Calculated properties

crystal & case & functional & remark & result \\
\hline
splitting of chemisorbed CH4 into adsorbed CH3 and a hydrogen adatom on Si-terminated NiSi2(111) & - & harmonic transition-state theory on optB88-vdW//rev-vdW-DF2 & the same calculation in rev-vdW-DF2 missed its lab check on barriers & log₁₀ of the forward rate constant k_f (s⁻¹) at 200 °C -6.5; log₁₀ of the forward rate constant k_f (s⁻¹) at 300 °C -3.6; log₁₀ of the forward rate constant k_f (s⁻¹) at 400 °C -1.5; base-10 logarithm of the per-site reverse rate constant in s⁻¹ at 300 °C and unit coverages -4.7; log10 of the reactive sticking probability at 300 °C -14.6 \\
reaction Ta((CH3)3CN)(N(CH3)2)2(NH3)* → Ta((CH3)3CN)(N(CH3)2)2* + NH3* on N-terminated ε-TaN(10-11) & - & harmonic transition-state theory on rev-vdW-DF2 & this method missed its lab check on barriers & log₁₀ of the forward rate constant k_f (s⁻¹) at 200 °C 10.2; log₁₀ of the forward rate constant k_f (s⁻¹) at 300 °C 10.9; log₁₀ of the forward rate constant k_f (s⁻¹) at 400 °C 11.4; base-10 logarithm of the per-site reverse rate constant in s⁻¹ at 300 °C and unit coverages -3.0 \\
the reaction CNH2* → NH2* + C* on Mo(110) & - & harmonic transition-state theory on RPBE//rev-vdW-DF2 & - & log₁₀ of the forward rate constant k_f (s⁻¹) at 200 °C 2.6; log₁₀ of the forward rate constant k_f (s⁻¹) at 300 °C 4.5; log₁₀ of the forward rate constant k_f (s⁻¹) at 400 °C 5.9; base-10 logarithm of the per-site reverse rate constant in s⁻¹ at 300 °C and unit coverages -1.6 \\
splitting of CCHCHCO* into co-products CHCHC* and CO* on the (10-11) face of ruthenium & - & harmonic transition-state theory on r2SCAN+rVV10//rev-vdW-DF2 & the same calculation in rev-vdW-DF2 missed its lab check on barriers & log₁₀ of the forward rate constant k_f (s⁻¹) at 200 °C 5.6; log₁₀ of the forward rate constant k_f (s⁻¹) at 300 °C 7.1; log₁₀ of the forward rate constant k_f (s⁻¹) at 400 °C 8.1; base-10 logarithm of the per-site reverse rate constant in s⁻¹ at 300 °C and unit coverages 0.9 \\
reaction Al(iPr-amd)Cl* → Al(iPr-amd)* + Cl* on Al/Ni-terminated NiAl(110) & iPr-amd: N,N'-diisopropylacetamidinate & harmonic transition-state theory on optB88-vdW//rev-vdW-DF2 & the same calculation in rev-vdW-DF2 missed its lab check on barriers & log₁₀ of the forward rate constant k_f (s⁻¹) at 200 °C 8.5; log₁₀ of the forward rate constant k_f (s⁻¹) at 300 °C 9.3; log₁₀ of the forward rate constant k_f (s⁻¹) at 400 °C 9.8; base-10 logarithm of the per-site reverse rate constant in s⁻¹ at 300 °C and unit coverages 12.9 \\
reaction Cu(CH3N(CH3)CH2CH(CH2)O)(dmap)* → Cu(dmap)* + CH3N(CH3)CH2CH(CH2)O* on Al-terminated θ-CuAl2(001) & dmap: 1-dimethylamino-2-propoxide & harmonic transition-state theory on optB88-vdW//rev-vdW-DF2 & the same calculation in rev-vdW-DF2 missed its lab check on barriers; a bond is so stretched that an adsorbate may be little more than its pieces; the barrier may be too low, as DFT didn't follow the whole path & log₁₀ of the forward rate constant k_f (s⁻¹) at 200 °C 12.2; log₁₀ of the forward rate constant k_f (s⁻¹) at 300 °C 12.3; log₁₀ of the forward rate constant k_f (s⁻¹) at 400 °C 12.3 \\
the reaction Zn(C2H5)2* + IrCl(CO)3* → Zn(C2H5)2Cl* + Ir(CO)3* on Ir(111) & - & harmonic transition-state theory on optB88-vdW//rev-vdW-DF2 & the same calculation in rev-vdW-DF2 missed its lab check on barriers; a reactant or product has no intact minimum; further bonds break past the saddle & log10 of the forward reaction rate per site in s⁻¹ at unit coverages and 200 °C 12.9; log10 of the forward reaction rate per site in s⁻¹ at unit coverages and 300 °C 12.9; log10 of the forward reaction rate per site in s⁻¹ at unit coverages and 400 °C 12.8 \\
splitting of chemisorbed CH3C(CH)N into adsorbed CH3CCH and a nitrogen adatom on Si-terminated Mo3Si(110) & - & harmonic transition-state theory on RPBE//rev-vdW-DF2 & - & log₁₀ of the forward rate constant k_f (s⁻¹) at 200 °C -1.0; log₁₀ of the forward rate constant k_f (s⁻¹) at 300 °C 1.5; log₁₀ of the forward rate constant k_f (s⁻¹) at 400 °C 3.3; base-10 logarithm of the per-site reverse rate constant in s⁻¹ at 300 °C and unit coverages 6.9 \\
reaction Ru(chd)(CO)* → Ru(chd)* + CO* on Ru/Si-terminated CsCl-type RuSi(110) & chd: 1,3-cyclohexadiene & harmonic transition-state theory on optB88-vdW//rev-vdW-DF2 & the same calculation in rev-vdW-DF2 missed its lab check on barriers & log₁₀ of the forward rate constant k_f (s⁻¹) at 200 °C 6.7; log₁₀ of the forward rate constant k_f (s⁻¹) at 300 °C 7.7; log₁₀ of the forward rate constant k_f (s⁻¹) at 400 °C 8.5; base-10 logarithm of the per-site reverse rate constant in s⁻¹ at 300 °C and unit coverages 8.2 \\
surface reaction cyclo[CH(SiCl2)CHCHCHCH]* → (C5H5)* + SiCl2* over the Si-terminated (111) plane of CoSi2 & - & harmonic transition-state theory on r2SCAN+rVV10//rev-vdW-DF2 & the same calculation in rev-vdW-DF2 missed its lab check on barriers & log₁₀ of the forward rate constant k_f (s⁻¹) at 200 °C 9.5; log₁₀ of the forward rate constant k_f (s⁻¹) at 300 °C 10.3; log₁₀ of the forward rate constant k_f (s⁻¹) at 400 °C 10.8; base-10 logarithm of the per-site reverse rate constant in s⁻¹ at 300 °C and unit coverages 8.6 \\
cyclo[CH(O)CHCHCHCH](ads) + O(ads) → cyclo[CCH(O)CHCHCH](ads) + OH(ads) on Rh(211) & - & harmonic transition-state theory on rev-vdW-DF2 & this method missed its lab check on barriers & log10 of the forward reaction rate per site in s⁻¹ at unit coverages and 200 °C -0.4; log10 of the forward reaction rate per site in s⁻¹ at unit coverages and 300 °C 1.9; log10 of the forward reaction rate per site in s⁻¹ at unit coverages and 400 °C 3.5; base-10 logarithm of the per-site reverse rate constant in s⁻¹ at 300 °C and unit coverages 1.0 \\
surface reaction cyclo[C(CH2)CHCHCHCH](ads) → cyclo[C(CH2)CCHCHCH](ads) + H(ads) on PtSi(011) (Si termination, b < a < c setting) & - & harmonic transition-state theory on rev-vdW-DF2 & this method missed its lab check on barriers; only an estimate, as no saddle converged & log₁₀ of the forward rate constant k_f (s⁻¹) at 200 °C -1.6; log₁₀ of the forward rate constant k_f (s⁻¹) at 300 °C 1.1; log₁₀ of the forward rate constant k_f (s⁻¹) at 400 °C 3.0; base-10 logarithm of the per-site reverse rate constant in s⁻¹ at 300 °C and unit coverages 3.6; log10 of the reactive sticking probability at 300 °C 0.0 \\
reaction C6H6* → cyclo[CCHCHCHCHCH]* + H* on N/Ti-terminated TiN(100) & - & harmonic transition-state theory on r2SCAN+rVV10//rev-vdW-DF2 & the same calculation in rev-vdW-DF2 missed its lab check on barriers & log₁₀ of the forward rate constant k_f (s⁻¹) at 200 °C -2.9; log₁₀ of the forward rate constant k_f (s⁻¹) at 300 °C -0.2; log₁₀ of the forward rate constant k_f (s⁻¹) at 400 °C 1.7; base-10 logarithm of the per-site reverse rate constant in s⁻¹ at 300 °C and unit coverages 6.7; log10 of the reactive sticking probability at 300 °C -9.1 \\
elementary step HN(CH3)2* → N(CH3)2* + H* at the Al/Rh-terminated (110) surface of RhAl & - & harmonic transition-state theory on r2SCAN+rVV10//rev-vdW-DF2 & the same calculation in rev-vdW-DF2 missed its lab check on barriers & log₁₀ of the forward rate constant k_f (s⁻¹) at 200 °C 4.0; log₁₀ of the forward rate constant k_f (s⁻¹) at 300 °C 5.6; log₁₀ of the forward rate constant k_f (s⁻¹) at 400 °C 6.7; base-10 logarithm of the per-site reverse rate constant in s⁻¹ at 300 °C and unit coverages 4.4; log10 of the reactive sticking probability at 300 °C -1.4 \\
Si3H8(ads) → SiH3SiHSiH3(ads) + H(ads) on Ni-terminated δ-Ni2Si(100) (axes b < a < c) & - & harmonic transition-state theory on rev-vdW-DF2 & this method missed its lab check on barriers; an adsorbate has partly split; the barrier may be too low, as DFT didn't follow the whole path; it probably has a faster way to split & log₁₀ of the forward rate constant k_f (s⁻¹) at 200 °C 8.8; log₁₀ of the forward rate constant k_f (s⁻¹) at 300 °C 9.7; log₁₀ of the forward rate constant k_f (s⁻¹) at 400 °C 10.3 \\
reaction Al(N(CH3)2)2(EtCp)* → Al(N(CH3)2)2* + (EtCp)* on Al/Co-terminated CoAl(110) & - & harmonic transition-state theory on RPBE//rev-vdW-DF2 & - & log₁₀ of the forward rate constant k_f (s⁻¹) at 200 °C 12.8; log₁₀ of the forward rate constant k_f (s⁻¹) at 300 °C 13.0; log₁₀ of the forward rate constant k_f (s⁻¹) at 400 °C 13.1; base-10 logarithm of the per-site reverse rate constant in s⁻¹ at 300 °C and unit coverages 5.9; log10 of the reactive sticking probability at 300 °C -3.1 \\
decomposition AlHCl* → AlH* + Cl* over Al-terminated γ-TiAl(110) & - & harmonic transition-state theory on r2SCAN+rVV10//rev-vdW-DF2 & the same calculation in rev-vdW-DF2 missed its lab check on barriers; the slab's lower magnetic state isn't used & log₁₀ of the forward rate constant k_f (s⁻¹) at 200 °C 9.3; log₁₀ of the forward rate constant k_f (s⁻¹) at 300 °C 9.9; log₁₀ of the forward rate constant k_f (s⁻¹) at 400 °C 10.3; base-10 logarithm of the per-site reverse rate constant in s⁻¹ at 300 °C and unit coverages 11.6 \\
reaction Ti(N(CH3)2)2Cl2* + H* → Ti(N(CH3)2)Cl2* + HN(CH3)2* on Si-terminated C54-TiSi2(111) & - & harmonic transition-state theory on rev-vdW-DF2 & this method missed its lab check on barriers & log10 of the forward reaction rate per site in s⁻¹ at unit coverages and 200 °C 1.1; log10 of the forward reaction rate per site in s⁻¹ at unit coverages and 300 °C 3.3; log10 of the forward reaction rate per site in s⁻¹ at unit coverages and 400 °C 5.0; base-10 logarithm of the per-site reverse rate constant in s⁻¹ at 300 °C and unit coverages 3.9 \\
CH3C(N)N(a) → CH3CN(a) + N(a) on the Co(0001) facet & - & harmonic transition-state theory on r2SCAN+rVV10//rev-vdW-DF2 & the same calculation in rev-vdW-DF2 missed its lab check on barriers; the program warned about an electronic state & log₁₀ of the forward rate constant k_f (s⁻¹) at 200 °C 2.5; log₁₀ of the forward rate constant k_f (s⁻¹) at 300 °C 4.4; log₁₀ of the forward rate constant k_f (s⁻¹) at 400 °C 5.8; base-10 logarithm of the per-site reverse rate constant in s⁻¹ at 300 °C and unit coverages 3.6 \\
CH* → C* + H* on Pt(111) & - & harmonic transition-state theory on r2SCAN+rVV10//rev-vdW-DF2 & the same calculation in rev-vdW-DF2 missed its lab check on barriers & log₁₀ of the forward rate constant k_f (s⁻¹) at 200 °C 2.6; log₁₀ of the forward rate constant k_f (s⁻¹) at 300 °C 4.5; log₁₀ of the forward rate constant k_f (s⁻¹) at 400 °C 5.8; base-10 logarithm of the per-site reverse rate constant in s⁻¹ at 300 °C and unit coverages 5.8 \\
bond scission in Mo(NH2)(HI)* to give Mo(NH2)* and HI* on a β-Mo2N(001) slab terminated by Mo and N atoms & - & harmonic transition-state theory on optB88-vdW//rev-vdW-DF2 & the same calculation in rev-vdW-DF2 missed its lab check on barriers & log₁₀ of the forward rate constant k_f (s⁻¹) at 200 °C 8.5; log₁₀ of the forward rate constant k_f (s⁻¹) at 300 °C 9.2; log₁₀ of the forward rate constant k_f (s⁻¹) at 400 °C 9.7; base-10 logarithm of the per-site reverse rate constant in s⁻¹ at 300 °C and unit coverages 11.2 \\
conversion of adsorbed Al(CH3)2 and adsorbed TiBr4 into adsorbed Al(CH3)2Br and adsorbed TiBr3 on Al-terminated Al3Ti(110) & - & harmonic transition-state theory on RPBE//rev-vdW-DF2 & the program warned about an electronic state; further bonds break past the saddle & log10 of the forward reaction rate per site in s⁻¹ at unit coverages and 200 °C 7.5; log10 of the forward reaction rate per site in s⁻¹ at unit coverages and 300 °C 8.3; log10 of the forward reaction rate per site in s⁻¹ at unit coverages and 400 °C 8.9 \\
the reaction Al(Me-amd)Cl* → Al(Me-amd)* + Cl* on Al/Ir-terminated IrAl(110) & Me-amd: N,N'-dimethylacetamidinate & harmonic transition-state theory on r2SCAN+rVV10//rev-vdW-DF2 & the same calculation in rev-vdW-DF2 missed its lab check on barriers & log₁₀ of the forward rate constant k_f (s⁻¹) at 200 °C 8.4; log₁₀ of the forward rate constant k_f (s⁻¹) at 300 °C 9.6; log₁₀ of the forward rate constant k_f (s⁻¹) at 400 °C 10.5; base-10 logarithm of the per-site reverse rate constant in s⁻¹ at 300 °C and unit coverages 9.3 \\
elementary step OSiO* → SiO* + O* at the Ni/Si-terminated (111) surface of NiSi & - & harmonic transition-state theory on rev-vdW-DF2 & this method missed its lab check on barriers; the barrier may be too low, as DFT didn't follow the whole path & log₁₀ of the forward rate constant k_f (s⁻¹) at 200 °C 8.4; log₁₀ of the forward rate constant k_f (s⁻¹) at 300 °C 9.1; log₁₀ of the forward rate constant k_f (s⁻¹) at 400 °C 9.7; base-10 logarithm of the per-site reverse rate constant in s⁻¹ at 300 °C and unit coverages 7.7 \\
CHCHCCHCHC(a) → CCHCHCCHC(a) + H(a) on the Ni(111) facet & - & harmonic transition-state theory on optB88-vdW//rev-vdW-DF2 & the same calculation in rev-vdW-DF2 missed its lab check on barriers & log₁₀ of the forward rate constant k_f (s⁻¹) at 200 °C 7.9; log₁₀ of the forward rate constant k_f (s⁻¹) at 300 °C 9.0; log₁₀ of the forward rate constant k_f (s⁻¹) at 400 °C 9.7; base-10 logarithm of the per-site reverse rate constant in s⁻¹ at 300 °C and unit coverages 7.9 \\
CH2CHCHC(a) → CHCHCHC(a) + H(a) on the W(110) facet & - & harmonic transition-state theory on r2SCAN+rVV10//rev-vdW-DF2 & the same calculation in rev-vdW-DF2 missed its lab check on barriers & log₁₀ of the forward rate constant k_f (s⁻¹) at 200 °C 11.4; log₁₀ of the forward rate constant k_f (s⁻¹) at 300 °C 11.7; log₁₀ of the forward rate constant k_f (s⁻¹) at 400 °C 12.0; base-10 logarithm of the per-site reverse rate constant in s⁻¹ at 300 °C and unit coverages 2.7 \\
splitting of chemisorbed SiHBr into adsorbed SiBr and a hydrogen adatom on Si-terminated MoSi2(112) with the tetragonal structure & - & harmonic transition-state theory on RPBE//rev-vdW-DF2 & the barrier may be too low, as DFT didn't follow the whole path & log₁₀ of the forward rate constant k_f (s⁻¹) at 200 °C 6.8; log₁₀ of the forward rate constant k_f (s⁻¹) at 300 °C 7.9; log₁₀ of the forward rate constant k_f (s⁻¹) at 400 °C 8.6 \\
the reaction CuCl* + Si* → Cu* + SiCl* on Cu(111) & - & harmonic transition-state theory on RPBE//rev-vdW-DF2 & the saddle is only one stage's, and another may be higher; a lower minimum lies just before the saddle; DFT didn't follow the whole path & log10 of the forward reaction rate per site in s⁻¹ at unit coverages and 200 °C 13.0; log10 of the forward reaction rate per site in s⁻¹ at unit coverages and 300 °C 13.1; log10 of the forward reaction rate per site in s⁻¹ at unit coverages and 400 °C 13.1 \\
the reaction H2* + Cl* → HCl* + H* on Al-terminated RuAl(100) & - & harmonic transition-state theory on RPBE//rev-vdW-DF2 & probably too high; only an estimate, as no saddle converged & log10 of the forward reaction rate per site in s⁻¹ at unit coverages and 200 °C -4.9; log10 of the forward reaction rate per site in s⁻¹ at unit coverages and 300 °C -2.1; log10 of the forward reaction rate per site in s⁻¹ at unit coverages and 400 °C -0.2 \\